## Σ7 (321)[-111] symmetric tilt grain boundary in fcc Cu
r²SCAN results
shortest copper-copper distance: 2.31 Å